According to hybrid DFT (HSE06), near-interfacial V_O defect with one S atom added, a-HfO2 on a-InGaZnO4 (distance from interface 1 into the amorphous HfO2: 0.0 Å) (remark: one site in one model; a metastable level; includes a wider rearrangement of the stack; this method missed its lab check) has a defect level (+3/+2) above EV of a-InGaZnO4 of 1.48 eV.